Calculated properties

- InGaZnO₄ in the amorphous state, In atom (bonded to 6 O; 3.48 Å from the defect) at an O vacancy (charge 0; the missing O was bonded to 2 Ga and 1 Zn; nearest metals Ga at 1.4 Å, Ga at 1.5 Å, Zn at 2.8 Å, In at 2.9 Å and In at 3.4 Å): r²SCAN (remark: not checked against measurements; a learned potential made the glass; includes a lasting rearrangement of the glass; with the core hole its sign may differ) initial-state In 1s core-level shift (CLS) from the mean In binding energy in the defect-free film -0.01 eV, initial-state In 1s core-level shift (CLS) from the same atom's binding energy in the pristine structure -0.11 eV